Computed values

formula & space group & case & theory & remark & result \\
\hline
LaZnSi & No. 109 & - & DFT (PBEsol) & - & intrinsic resistivity at 300 K 116.0 μΩ-cm \\
barium hexafluorostannate & No. 225 & +1.6% biaxial strain in the (001) plane & hybrid DFT (HSE06) & - & calculated band-gap energy 8.01 eV \\
MgCdZnO3 & P-3m1 & - & DFT-LDA & doubtful: it includes the strain energy of another functional's geometry & formation energy per atom -1.97 eV per atom \\
CuSiNS & No. 186 & - & DFT (PBEsol) & - & formation energy per atom 0.49 eV per atom \\
Ba$_2$SrZnS$_4$ & No. 10 & - & hybrid DFT (HSE06) & doubtful & m$_h$* (harmonic average over directions) 0.877 m₀ \\
LiScAuGa & No. 216 & - & DFT (r2SCAN) & - & formation energy per atom -0.71 eV per atom \\
LaMn$_2$AlGaB & No. 99 & - & PBEsol+SOC & - & DOS within ~0.2 eV of E$_F$ 0.614 states/eV per atom; maximum local spin moment 1.376 Bohr magnetons; largest absolute orbital contribution to an atom's magnetic moment 0.032 Bohr magnetons \\
half-Heusler LiCdAs & - & - & DFT (PBEsol) & - & isotropic aggregate V$_P$ 4.239 km s⁻¹; transverse wave speed c$_T$ in a polycrystalline solid 2.460 km s⁻¹; Debye temperature (elastic) 298.1 K \\
MgZnPb$_2$Br$_8$ & No. 12 & - & HSE06+D3(BJ) & - & mean atomic volume 29.4 A^3/atom \\
Hf2SnN & P63/mmc & on the lattice of Hf2GeN & hybrid DFT (HSE06) & - & wavenumber of the lowest-lying optical phonon at the Brillouin zone centre (negative if imaginary) 73.23 cm^-1 \\
IrIn2 & I4/mcm & - & hybrid DFT (HSE06) & - & second-order elastic constant C$_{33}$ 163.8 GPa; second-order elastic constant C$_{44}$ 45.75 GPa; VRH Poisson's ratio 0.258; isotropic aggregate V$_P$ 3.518 km s⁻¹; transverse wave speed c$_T$ in a polycrystalline solid 2.009 km s⁻¹; Debye temperature (elastic) 244.2 K \\
CuNb$_2$S$_5$O & No. 1 & +4.5% uniaxial strain along [010] & DFT (r2SCAN) & doubtful: two programs disagree under PBEsol & shortest O–neighbor distance in the first coordination shell 1.849 Å \\